Simulation summary

| Compound | Space group | System | Method | Remark | Ideal tensile strength (first maximum of the true stress) [GPa] |
|---|---|---|---|---|---|
| SiC | F-43m | in tension along [210], other stresses relaxed | RPBE | the same calculation in r2SCAN missed its lab check | 54.7 |